Ge2 Np1 Pt2 (P2₁/c) (temperature: 1200) was studied in PET-OMat, by classical dynamics at 300 K, where its coefficient of linear thermal expansion (CLTE) at 300 K from MD simulations using a universal machine-learning potential equals 13.9 ×10⁻⁶ K⁻¹.

Ba1 Cd1 Sb1 (C2/m) (temperature: 1200) was studied in PET-MAD, by classical dynamics at 300 K, where its coefficient of linear thermal expansion (CLTE) at 300 K from MD simulations using a universal machine-learning potential equals 21.1 ×10⁻⁶ K⁻¹.

Within PET-OMat, by classical dynamics at 300 K, Mn1 Mo2 O7 (R-3) (temperature: 800) is found to have a coefficient of linear thermal expansion (CLTE) at 300 K from MD simulations using a universal machine-learning potential of 1.9 ×10⁻⁶ K⁻¹.

Within PET-MAD, by classical dynamics at 300 K, Al1 Ge1 Ni1 (F-43m) (temperature: 1200) is found to have a coefficient of linear thermal expansion (CLTE) at 300 K from MD simulations using a universal machine-learning potential of 12.4 ×10⁻⁶ K⁻¹.